Simulation summary

aqueous ligand exchange reaction [HfF5(OH)]²⁻ + HF → [HfF6]²⁻ + H2O
functional: LC-ωPBE-D3(BJ)/SMD//B3LYP-D4 with no outer waters
remark: not checked against measurements, and ωB97M-V/SMD's mean absolute error on binding constants is 8.1 log units
log_10 K (25 °C): 12.0

aminated m-HfO2(001) surface with bridging NH2 and bridging OH coverages of 3.8 and 3.8 nm⁻², respectively, surface Hf atom (bonded to 5 O and N, and to N of the adsorbate; 1.1 Å below the adsorbate-free surface's top heavy atom) beside the adsorbed product of the step N-H* + Hf(NMe2)4 → N-Hf(NMe2)3* + HNMe2, coverage 0.95 per nm²
functional: r²SCAN ΔSCF on r²SCAN+rVV10 geometries
remark: its lab check passed, but had no case like this; the surface is metastable, as it has a lower form; its calibration, in a metal, may not carry over; the product may have lower forms; less sure for a transition metal in a compound
Hf 4f7/2 binding energy (referenced to the vacuum level of the adsorbate-free surface, calibrated to one measured line): 20.57 eV

α-quartz SiO2 in P3221, Be on Si's site
functional: r²SCAN with HSE06 band edges
remark: a further charge may be stable
maximum stable charge state, q_max: 0.00 e
lower limit of the stable charge states: -2 e

Si in Fd-3m, decohesion at a (111) layer of interstitial hydrogen atoms, 7.8 H per nm² or 1 per primitive cell of the plane, neutral cell, cut between atomic planes 2.36 Å apart
functional: r2SCAN
remark: the guests' form in the crystal is probably only metastable
tensile stress across the cleavage plane when rigidly opened by 0.25 Å: 6.71 GPa
tensile stress across the cleavage plane when rigidly opened by 0.36 Å: 7.15 GPa
tensile stress across the cleavage plane when rigidly opened by 0.45 Å: 7.02 GPa
tensile stress across the cleavage plane when rigidly opened by 0.65 Å: 3.70 GPa
tensile stress across the cleavage plane when rigidly opened by 0.9 Å: 2.16 GPa
tensile stress across the cleavage plane when rigidly opened by 1.4 Å: 0.84 GPa

surface obtained by adding 4.8 Br atoms per nm² to bare Mo(110), recoil ejection of Br from the surface, kick along the outward normal to the Br atom, which has 3 Br-Mo bonds to the surface and is outermost, 0.84 nm² cell at 0 K
functional: r²SCAN+rVV10 on r²SCAN geometries
remark: the same calculation in r2SCAN missed its lab check on differences between elements' cohesive energies
ΔE for removal of neutral Br to infinity (all atoms frozen): 4.32 eV

low-density non-crystalline InGaZnO4 (mass density 5.24 g/cm³), H atom (neighbours Ga at 1.57 Å (which has 3 O); nearest O at 2.75 and 2.81 Å) at an O vacancy holding one H (charge 0; as H on metal; the missing O was bonded to 2 Ga and 2 Zn; nearest metals Ga at 1.7 Å, Zn at 2.5 Å, Ga at 2.9 Å, In at 3.3 Å and Zn at 3.5 Å)
functional: r2SCAN
remark: a learned potential made the glass; this form is never the stable one in HSE06
l = 0 component of the spin population in the atom's PAW augmentation sphere: 0.004 electrons

the reaction Ru(dmbd)(CO)3* + O* → Ru(CO)3* + CH3C(CH2)C(CH2)(CH3)O* on Ru(10-11), dmbd: 2,3-dimethylbutadiene
functional: harmonic transition-state theory on RPBE//rev-vdW-DF2
remark: a ligand is bound by another atom than usual; a much lower path may exist
log10 of the site-normalized backward rate constant in s⁻¹ at unit coverages, 300 °C: 4.1

4H-SiC, hydrogen in an interstitial position paired with a carbon antisite on the silicon site, 4H polytype, charge 0, spin 1/2, on the hexagonal site of Si, about Cs symmetry, nucleus: C with 4 Si at 1.88 to 1.89 Å, 4.35 Å from the atom with the most spin, mean of 2 alike
functional: PBEsol on HSE06 geometries
carbon-13 contact hyperfine coupling: 22.3 MHz
b(¹³C) (where A∥ = a + 2b): 1.74 MHz
Voronoi spin population of the atom: 0.020 electrons

non-crystalline Ga2O3, O vacancy holding one H (charge 0; as H on metal; the missing O was bonded to 3 Ga; nearest metals Ga at 1.8 Å, Ga at 1.8 Å, Ga at 1.9 Å, Ga at 3.1 Å and Ga at 3.7 Å)
functional: HSE06
remark: not checked against measurements; a learned potential made the glass
energy with respect to the mean of the two adjacent charge states (positive means this state is never stable): 1.84 eV

dissociation of Al(N(CH3)2)Cl* into AlCl* and N(CH3)2* on Al/Co-terminated CoAl(110)
functional: rev-vdW-DF2
remark: this method missed its lab check
barrier height from the adsorbed reactant to the transition state: 0.56 eV

isolated system of one neutral germanium atom and one neutral platinum atom, lowest electronic state found, the interaction energy over the bare nuclei's repulsion
functional: scalar-relativistic r²SCAN
remark: not checked against measurements
φ(r = 0.8 Å): 0.0113
φ(r = 0.9 Å): 0.00779

Pd2Al3 in P-3m1, randomly placed Pd atoms on Al sites, 6.0 per 100 lattice sites, or 10% of the Al sites, atoms at rest, averaged over directions
functional: r²SCAN + Kubo-Greenwood on PBEsol geometries
remark: not checked against measurements
ρ_res: 43.9 uOhm cm
specific residual resistivity of the defects ρ0/c: 7.3 μΩ cm per % of sites

MoS2 (4 layers, stacked AbA BcB CaC AbA), sites lettered from the bottom, anions in capitals, doped by two symmetric gates, carriers at 300 K, atoms held fixed
functional: LDA
remark: not checked against measurements
share of the doped holes in layer 3 from the bottom at p2D = 1×10¹³ cm⁻²: 0.48
share of the doped holes in layer 4 from the bottom at p2D = 1×10¹³ cm⁻²: 0.22
share of the doped holes in layer 1 from the bottom at p2D = 0.3×10¹³ cm⁻²: 0.03
share of the doped holes in layer 2 from the bottom at p2D = 0.3×10¹³ cm⁻²: 0.24
share of the doped holes in layer 3 from the bottom at p2D = 0.3×10¹³ cm⁻²: 0.50
share of the doped holes in layer 4 from the bottom at p2D = 0.3×10¹³ cm⁻²: 0.23

adatom of Se on the Se face on free-standing monolayer MoSSe (Janus 2H)
functional: r²SCAN+rVV10
remark: not checked against measurements
formation energy in the neutral charge state (μ_Se from bulk Se): 1.33 eV

ion-pair production in the gas phase (e + AsFBr2 → AsBr2⁺ + F⁻ + e)
functional: B2GP-PLYP-D3(BJ)//ωB97X-D3(BJ)
remark: not checked against measurements
Eth (thermochemical, 0 K): 9.37 eV

Al_Hf–V_O complex at the 180° (010) domain wall in orthorhombic Pca2_1 Hf0.5Zr0.5O2, with the tetragonal pattern kept and the polar layers in register, cations ordered in planes that alternate along c, charge +1, defect at (0, 0, 0) and (0.25, -0.25, -0.25) of the non-polar parent's cell, 3-fold O site, one defect per 53 Å² of wall
functional: r²SCAN+rVV10
remark: not checked against measurements; uncorrected for its images' field, which can attract the wall
absolute value of the defect energy difference between the two domains: 0.139 eV

β-Ga2O3:Ce (C2/m) with [Ce] = 1.6×10²¹ cm⁻³ (4.17% of the Ga sites), periodic array of neutral dopants, site beside 6 O, at the undoped r2SCAN lattice, site symmetry m, no spin-orbit coupling
functional: HSE06 on r²SCAN geometries
remark: not checked against measurements
electron–dopant scattering potential (rms matrix element × cell volume) for states 0.67 Å⁻¹ apart and 1.21 eV from the band edge: 50 eV Å³

NiSi in Pnma, unsupported (100) film with a thickness of 0.77 nm, made, 12 atomic layers, both faces Si-terminated and cut 0.87 Å above the next Ni layer, 300 K, current along [010]
functional: r2SCAN
remark: not checked against measurements
ballistic conductance per unit width at E − EF = -0.2 eV: 7.69 G₀/nm
ballistic conductance per unit width at E − EF = -0.1 eV: 6.81 G₀/nm
ballistic conductance per unit width at E − EF = +0.1 eV: 6.02 G₀/nm
ballistic conductance per unit width at E − EF = +0.2 eV: 5.84 G₀/nm

bare (111) surface of cubic bixbyite In2O3, Cl atom (in Cl3Hf; bonded to Hf, and to In of the surface) of the adsorbed product of the step HfCl4 → HfCl3* + Cl*, coverage 0.56 per nm²
functional: r²SCAN+rVV10
remark: the product may have lower forms
chlorine–hafnium bond length: 2.64 Å
Cl–In bond length to the surface: 2.63 Å
Δz above the uppermost heavy atom of the adsorbate-free surface: 1.5 Å

the reaction Al(C2H5)I* → AlI* + C2H5* on Al/Sc-terminated Al3Sc(111)
functional: harmonic transition-state theory on r²SCAN+rVV10//rev-vdW-DF2
remark: the same calculation in rev-vdW-DF2 missed its lab check on barriers
decadic logarithm of the forward rate coefficient in s⁻¹ at 200 °C: 0.4
decadic logarithm of the forward rate coefficient in s⁻¹ at 300 °C: 2.4
decadic logarithm of the forward rate coefficient in s⁻¹ at 400 °C: 3.8
log10 of the site-normalized backward rate constant in s⁻¹ at unit coverages, 300 °C: 4.9

amorphous TaB2, without spin
functional: r2SCAN
remark: a learned potential made the glass
average net Bader charge of B: -0.72 e
average net Bader charge of Ta: 1.44 e

Ti vacancy in a stack of monoclinic ZrO2(010) between TiN(001) electrodes with 5.5 more O per nm², 4.3 Å inside the electrode from interface 1, at a site bonded to 6 N, 9.2×10¹³ per cm²
functional: HSE06
remark: one site in one model; only its sign was checked against measurements
electron injection barrier shift (positive = EWF increase): 0.02 eV

the gas-phase reaction Rh(MeCp)(C2H4)2 + H2 → RhH(C2H4)2 + MeCpH
functional: r²SCAN-D4//PBE0-D3(BJ)
remark: not checked against measurements; the saddle lies below the separated products; oxidative addition wasn't searched
one-step enthalpic barrier at 298 K, measured from the isolated reactants: 146.7 kJ mol⁻¹

the reaction H2* → 2 H* on Ir(111) precovered with 2.9 CH2CHCH2 per nm², 1.03 nm² cell
functional: harmonic transition-state theory on rev-vdW-DF2
remark: this method missed its lab check on clean surfaces' barriers; the saddle is mainly another motion than the bond's breaking
decadic logarithm of the forward rate coefficient in s⁻¹ at 200 °C: 11.4
decadic logarithm of the forward rate coefficient in s⁻¹ at 300 °C: 11.7
decadic logarithm of the forward rate coefficient in s⁻¹ at 400 °C: 11.8
log10 of the site-normalized backward rate constant in s⁻¹ at unit coverages, 300 °C: 5.1
log10 of the reactive sticking coefficient at 300 °C, neglecting site blocking by the layer: -1.2

2H-WSe2 in P63/mmc, oxygen substituting for selenium paired with oxygen substituting for selenium, 2H polytype, at the measured lattice, charge 0, atom: W with 2 O at 2.07 Å and 4 Se at 2.53 to 2.54 Å, 2.1 Å from the defect
functional: HSE06 ΔSCF on r²SCAN geometries
remark: such values missed their lab check, which had only other elements
change in tungsten 4f binding energy from its perfect-crystal value: 0.58 eV

CHCHCHC adsorbed on the W (110) facet
functional: rev-vdW-DF2
remark: this method missed its lab check
ΔE_form (ref. CH4(g) and H2(g)): 2.22 eV

In-Ga-Zn oxide (amorphous, 4:2:3 metal atomic ratio), O atom (bonded to 3 In and 1 Ga; 3.02 Å from the defect) at interstitial H (charge -1; as a hydroxyl; nearest metals Zn at 2.5 Å, In at 2.5 Å, In at 2.5 Å, In at 2.7 Å and Zn at 2.9 Å)
functional: HSE06 on r²SCAN geometries
remark: such values missed their lab check; a learned potential made the glass; it may ionize in a larger cell; metals trap two of the electrons, and in HSE06 such forms are almost never as stable as charge +1
oxygen-17 quadrupolar coupling C_Q: 2.30 MHz

bare, unpassivated (110) RuAl, C atom (in CH3S; bonded to 3 H and S) of reacted MeSH (split into CH3S (on Ru) and H (on Ru)), coverage 1.00 per nm²
functional: PBEsol ΔSCF on r²SCAN+rVV10 geometries
remark: not checked against measurements; other products may be lower
core-level C 1s binding-energy shift (relative to C bonded to 3 H and S in gaseous MeSH, after adding the adsorbate-free surface's work function): -2.38 eV

the gas-phase dissociation ZnEt(NEt2) → ZnEt + NEt2
functional: ωB97M-V//ωB97X-D3(BJ)
remark: not checked against measurements
bond dissociation energy (BDE) at 0 K: 3.01 eV

[CrF6]³⁻(aq), octahedral, quartet
functional: ωB97M-V/SMD//B3LYP-D4 with no outer waters
Wiberg index W_Cr–F: 0.38

gas-phase reaction RuCp2 + C6H5OH → Ru(OC6H5)Cp + CpH, second reactant: a molecular model of a phenolic hydroxyl; surface modeled: an oxidised carbon mask, or a resist
functional: ωB97M-V//ωB97X-D3(BJ)
remark: not checked against measurements; the saddle lies below the separated products
enthalpy of activation at 298 K (singlet pathway, from separated reactants): 188.3 kJ mol⁻¹

Si-site C at the Σ11 symmetric tilt grain boundary with (113) boundary plane and [1-10] tilt axis in fluorite NiSi2, substituting on the most open Si site, one solute atom per 0.72 nm²
functional: r2SCAN
remark: not checked against measurements; the solute relaxes over 1 Å off that site
segregation energy relative to a substitutional site in bulk NiSi2 (negative = favorable segregation): -1.91 eV